1. Bi$_2$Sr$_2$S$_5$ (Pnma): HSE06+D3 computed energy band gap 1.8 eV